DFT results

- Cd2Hg2Zn4Se7S (Pm): vdW-DF (remark: doubtful: it includes the strain energy of another functional's geometry) energy of mixing from CdHgZn2S4 and CdHgZn2Se4 in the R3m structure -2.538 meV/atom